Simulation summary

formula & system & method & ⁶⁹Ga nuclear quadrupole coupling eQV_zz/h [MHz] & EFG asymmetry parameter η & ∫(ρ↑ − ρ↓) dV over the atom's Voronoi cell [electrons] & integrated s spin density inside the atomic PAW sphere [electrons] & p-orbital spin population in the atom's PAW sphere [electrons] & d contribution to the site's PAW-sphere spin magnetisation [electrons] \\
\hline
GaN (gallium(III) nitride) & Nb_Ga center, charge +1, spin 1/2, about C1 symmetry, nucleus: Ga with 4 N at 1.93 to 1.97 Å, 3.18 Å from the atom with the most spin & HSE06 & 13.4 & 0.75 & 0.009 & 0.005 & 0.005 & 0.001 \\